Calculated properties

We ran r2SCAN+D4 on Ge3TeSe2 in P3m1 and found that its energy of formation is -0.13 eV per atom. We ran r2SCAN+rVV10 on the (201) surface of Pd4Se in P-421c and found that its work function is 4.91 eV. When the (010) CrMnB3 surface in Cmcm is calculated with r2SCAN meta-GGA, the adsorption energy of whole H2O in r2SCAN is -0.49 eV. We ran r2SCAN+rVV10 on NdGaTe2 in Cmcm and found that its density is 6.16 g/cm³, its energy above competing phases is 37 meV/atom and its states at Fermi level is 0.10 per eV per atom. We ran r2SCAN meta-GGA on MgMn2O4 in I4_1/amd and found that its shear modulus is 59 GPa and its Young's modulus is 156 GPa. When LiBiBr4 in P2/c is calculated with r2SCAN+rVV10, the net moment is 0.00 μB per atom. We ran r2SCAN meta-GGA on the (510) Hf4Rh5Ir surface in C2/m and found that its surface energy is 2.11 J/m². When La7LuCu16O32 in C2 is calculated with HSE06 hybrid DFT, the energy of formation is -1.67 eV per atom.